crystal & space group & system & method & average binding energy per Li atom in the voids [eV] & average Li insertion potential vs. Li metal [V] & volume expansion upon Li insertion [%] \\
\hline
rhombohedral Cu$_{4}$Ti$_{3}$O$_{8}$ & R$\bar{3}$m, No. 166 & element: Li & r²SCAN & 2.86 & 2.86 & 0.6 \\